- Pd1 Pt3 S8 (R-3m): r2SCAN+rVV10 computed minimum direct band gap 0.652 eV